Computed values

Within HSE06 ΔSCF on r²SCAN geometries, a vacancy of Be next to a vacancy of O in wurtzite BeO (space group P63mc) (charge 0, atom: Be with 4 O at 1.56 to 1.70 Å, 2.6 Å from the defect) (remark: such values missed their lab check, which had only other elements) is found to have an EB(Be 1s) − EB(Be 1s, perfect crystal) of -0.71 eV.